Computed values

* tetragonal Mg-Ni-Pd compound Mg$_5$NiPd$_4$ (P4/mmm): DFT (r2SCAN) saturation magnetization 0.013 T, spin polarization at the Fermi level 8 %
* rhombohedral Ti-V compound Ti$_2$V$_{11}$ (R$\bar{3}$m): DFT (r2SCAN) saturation magnetization 0.11 T, spin polarization at the Fermi level -20 %
* trigonal plutonium iron zinc hydride PuFeZn$_2$H$_8$ (P$\bar{3}$m1): DFT (r2SCAN) saturation magnetization 0.71 T, spin polarization at the Fermi level 100 %
* hexagonal La-Zr-Au-Ga compound LaZrAu$_2$Ga$_2$ (P$\bar{6}$m2): DFT (r2SCAN) saturation magnetization 0.058 T, spin polarization at the Fermi level 37 %